| crystal | space group | system | theory | result |
|---|---|---|---|---|
| V4MoS8 | P6_3/mmc | - | r2SCAN | rms atomic displacement of vanadium per Cartesian direction at 0 K 0.038 Å; rms atomic displacement of molybdenum per Cartesian direction at 0 K 0.035 Å; rms atomic displacement of sulfur per Cartesian direction at 0 K 0.046 Å |
| Ta5Mo4Pt | P4/mmm | - | r2SCAN | principal EFG component Vzz at the Pt site -19.5 ×10²¹ V/m²; ηQ(Pt) 0.00 |
| RhPtGa3 | Immm | - | r2SCAN | principal EFG component Vzz at the Pt site 15.8 ×10²¹ V/m²; ηQ(Pt) 0.21 |
| TeSe | P1 | substitutional O impurity at the Se site, Wyckoff site 1a, x = 0.5, y = 0.22, z = 0.17 | HSE06 | ε(0/−2) − Ev 0.75 eV; Ec − ε(0/−2) 0.27 eV |
| C16H20AuN4NaO4S6 | P-1 | - | r2SCAN+rVV10 | absolute value of the nuclear quadrupole coupling constant of gold 245 MHz; highest nuclear quadrupole resonance frequency of gold 132 MHz |
| monoclinic BiSe2(100)/tetragonal CuInSe2(110) heterojunction | - | - | r2SCAN+rVV10 with HSE06 band edges | valence band lineup (BiSe2 measured from CuInSe2) -0.47 eV; conduction band lineup (BiSe2 measured from CuInSe2) -0.46 eV |
| MgPt5Au2 | I4/mmm | 197Au Mössbauer spectrum | r2SCAN | quadrupolar splitting for Au -0.04 mm/s; principal EFG component Vzz at the Au site -0.42 ×10²¹ V/m²; ηQ(Au) 0.00 |
| copper diphosphide | P2_1/c | at the r2SCAN geometry | G0W0@r2SCAN, plus r2SCAN's shift by spin-orbit coupling | theoretical direct band gap 1.46 eV |
| Ba2NiRuO6 | Fm-3m | - | r2SCAN | Curie–Weiss temperature 181 K |
| Zr4AuGaC2 | P-6m2 | - | r2SCAN | principal EFG component Vzz at the Au site -27.1 ×10²¹ V/m²; ηQ(Au) 0.00; absolute value of the nuclear quadrupole coupling constant of gold 358 MHz; highest nuclear quadrupole resonance frequency of gold 179 MHz |
| NiAuF6 | C2/c | - | r2SCAN+U | principal EFG component Vzz at the Au site -28.5 ×10²¹ V/m²; ηQ(Au) 0.02 |
| ScHfZr6 | Amm2 | - | r2SCAN | E_above_hull 28 meV/atom |